Simulation summary

SrPbRu2O6 in I-42m, +2.4% biaxial strain in the (100) plane / PBE / c: 8.265 Å / ρ_calc: 7.672 g/cm3 / average nearest-neighbour interatomic distance: 2.138 Å / minimum distance from Sr to its nearest neighbors: 2.606 Å / distance from strontium to the furthest atom in its first coordination sphere: 2.852 Å / strain perpendicular to the (100) plane: -2.288 %
InGaN2 in P3m1, under biaxial strain of +1% in the (10-10) plane / PBEsol / c: 5.555 Å / ρ_calc: 6.507 g/cm3 / average nearest-neighbour interatomic distance: 1.999 Å / minimum distance from N to its nearest neighbors: 1.933 Å / distance from nitrogen to the furthest atom in its first coordination sphere: 2.185 Å / strain perpendicular to the (10-10) plane: -0.776 %
SiGe in P-6m2, under biaxial strain of -1% in the (10-10) plane / r2SCAN / c: 6.388 Å / ρ_calc: 3.987 g/cm3 / average nearest-neighbour interatomic distance: 2.365 Å / minimum distance from Si to its nearest neighbors: 2.347 Å / distance from silicon to the furthest atom in its first coordination sphere: 2.392 Å / strain perpendicular to the (10-10) plane: 0.407 %
Fe5CoPtNi in P4/mmm, uniaxial [010] strain of -1.6% / PBEsol / c: 7.270 Å / ρ_calc: 10.50 g/cm3 / average nearest-neighbour interatomic distance: 2.472 Å / minimum distance from Pt to its nearest neighbors: 2.537 Å / distance from platinum to the furthest atom in its first coordination sphere: 2.653 Å / mean transverse strain ε_trans: 0.753 %